amorphous ternary oxide containing indium and zinc in a mole ratio of 1 to 3, Zn atom (neighbours O at 1.90, 1.96 and 1.97 Å; nearest metal Zn at 2.73 Å; 3.1 Å from the defect) at an O vacancy holding one H (charge 0; as H on metal; the missing O was bonded to 2 In and 2 Zn; nearest metals Zn at 2.0 Å, In at 2.1 Å, In at 2.4 Å, Zn at 3.0 Å and Zn at 3.1 Å) by HSE06 on r2SCAN geometries (remark: a learned potential made the glass; this form is never the stable one in HSE06) → N_s↑ − N_s↓ in the atom's PAW sphere 0.008 electrons, α minus β p-electron population in the atom's PAW sphere 0.027 electrons, net spin of d character in the atom's projector augmented-wave sphere 0.023 electrons
uncovered (110) face of molybdenum, Mo atom (in C5MoO5; bonded to 5 C, and to 2 Mo of the surface) of the adsorbed product of the step Mo(CO)6 → Mo(CO)5* + CO*, coverage = 0.89/nm2 by r2SCAN ΔSCF on r2SCAN+rVV10 geometries (remark: not checked against measurements; the product may have lower forms; less sure for a transition metal in a compound) → vacuum-referenced Mo 3d5/2 binding-energy shift from Mo bonded to 6 C in gas-phase molybdenum hexacarbonyl (using the adsorbate-free surface's work function) -2.42 eV, initial-state part of the Mo 3d5/2 shift (relative to Mo bonded to 6 C in gaseous hexacarbonylmolybdenum, after adding the adsorbate-free surface's work function) 0.29 eV, final-state (screening) part of the Mo 3d5/2 shift (relative to Mo bonded to 6 C in gaseous hexacarbonylmolybdenum, after adding the adsorbate-free surface's work function) -2.71 eV
gas-phase ion-pair dissociation e⁻ + HfCl2(OH)2 → HfCl(OH)2⁺ + Cl⁻ + e⁻ by r2SCAN-D4//ωB97X-D3(BJ) (remark: not checked against measurements) → 0 K thermochemical limit for the reaction 8.66 eV
the gas-phase abstraction Ga(CH3)3 + H → Ga(CH2)(CH3)2 + H2 by PBE0-D3(BJ)//ωB97X-D3(BJ) → reaction enthalpy ΔH_r (298 K) -11.9 kJ mol⁻¹